As measured, KBr (Fm-3m) has an ionisation energy of 8.37 eV (photoelectric threshold). Within mTASK, the NaCl-type potassium bromide (001) surface (9.8 Å slab) is found to have an ionization energy of 6.3 eV.